The reaction Ru(chd)(CO)3 → C9H7O3Ru* + H* (by C-H scission, on the surface's metal atoms; Ru(chd)(CO)3 = tricarbonyl(1,3-cyclohexadiene)ruthenium) at a full inhibitor layer of ethanol (bound by EtOH → C2H5O* + ½ H2; 6.7 per nm²) on bare TiN(100) (1.78 nm² cell) was studied in optB88-vdW//r²SCAN+rVV10 (remark: not checked against measurements; from a constrained structure, not a true saddle; its electronic state is in doubt), where its energy barrier with respect to the adsorbed state equals 3.73 eV.